According to r2SCAN + dilute-defect thermodynamics with r2SCAN vibrations, Ni_i in Ni2Si (dinickel silicide) (space group Pnma) (Ni-Ni split interstitial at an Ni site, axis close to ⟨010⟩) (remark: not checked against measurements) has a log10 of the equilibrium defect concentration per lattice site at 400 °C in the stoichiometric crystal of -22.4, a log10 ceq (per lattice site) at 400 °C, Ni-rich by 0.2 at.% of -21.0 and a log10 ceq (per lattice site) at 400 °C, Si-rich by 0.2 at.% of -26.8.
At the RPBE + dilute-defect thermodynamics with r2SCAN vibrations level, Va_Si in MoSi2 (molybdenum disilicide) (space group I4/mmm) (remark: the same calculation in r2SCAN missed its lab check on diffusion in compounds; may not be converged with the cell's size) shows a log10 of the equilibrium defect concentration per lattice site at 400 °C in the stoichiometric crystal of -14.9, a log10 ceq (per lattice site) at 400 °C, Mo-rich by 0.2 at.% of -5.1 and a log10 ceq (per lattice site) at 400 °C, Si-rich by 0.2 at.% of -21.2.